With r2SCAN+rVV10//rev-vdW-DF2, we obtain for H-precovered Ru(0001) (7.9 × 10¹⁴ H cm⁻²): H₂* → 2 H* (A = 1.02 nm²) (remark: the same calculation in rev-vdW-DF2 missed its lab check on clean surfaces' barriers) an E_TS − E_IS, with the adsorbed reactant as initial state of 0.13 eV, an activation barrier for the back reaction starting from separately adsorbed products of 0.84 eV, a transition-state energy relative to the gas-phase reactant of -0.55 eV and a TS energy shift, covered minus clean surface, gas-referenced of 0.12 eV.